Calculated properties

Cs3Sr2Cl7 in I4/mmm; HSE06; calculated band-gap energy 6.23 eV
YCu3Al4O12 in Im-3; r2SCAN; calculated band-gap energy 1.54 eV